DFT results

chalcopyrite ZnSiAs2 by CHGNet 0.3.0 (machine-learned potential) => volume 22.3 Å³/atom
PbO, sheet, +0.5% biaxial strain in its plane by HSE06@PBE => computed band gap 3.63 eV
KScTi2O6 (Amm2) by PBEsol => formation energy -3.00 eV/atom
tetragonal YNbO4 (P-4m2) by PBE (remark: doubtful) => electron effective mass 0.65 m_e
orthorhombic ScCa2TaO6 (Pmm2) by PBEsol (remark: doubtful) => hole mass (harmonic mean over directions) 1.516 m_e
orthorhombic NbWMo2Se8 (Pmm2), +3% (010) biaxial strain by rev-vdW-DF2 => energy relative to the unstrained cell 22.64 meV/atom, mean in-plane stress, positive in tension 5.400 GPa
monoclinic PtRuNi2Si4 (Pm) by PBE => density of states within about 0.2 eV of the Fermi level 0.302 states/eV per atom
trigonal SrGaSnH (P3m1) by PBE => computed band gap 0.38 eV
InAl3PAs3 (Pm), -2.4% uniaxial strain along [001] by PBE0 => computed smallest direct gap 2.627 eV
PbSnSb2 (R3m), at 2 GPa by PBE+D3(BJ) => volume 37.3 Å³/atom
trigonal TiSiC2 (P3m1) by revPBE => hole mass (harmonic mean over directions) 1.660 m_e
monoclinic Zn2Al3 (C2/m), +2% (100) biaxial strain by MACE-MPA-0 (machine-learned potential) => volume 16.3 Å³/atom
monoclinic VBrCl (Cm), uniaxial strain ε = +0.5% along [100] by PBE+D3(BJ) => largest spin moment on one atom 2.330 μB, energy relative to the unstrained cell 0.090 meV/atom, uniaxial stress, positive in tension 0.258 GPa
rhombohedral Ca3Mg3Gd2 (R-3m), -1.2% (0001) biaxial strain by PBEsol => largest spin moment on one atom 6.931 μB, energy relative to the unstrained cell 2.230 meV/atom, mean in-plane stress, positive in tension -0.886 GPa
Mg2Ni (I4/mcm), at 20 GPa by PBE => density 4.235 g/cm³, mean distance to the nearest neighbour 2.492 Å, shortest distance from Ni to another atom 2.483 Å [measured: Mg2Ni (hexagonal, P6222) at ambient pressure: density = 3.43 g/cm³ (calculated from unit cell)]
InGaY2N4 (P-42m) by PBE0@PBE => computed smallest direct gap 2.219 eV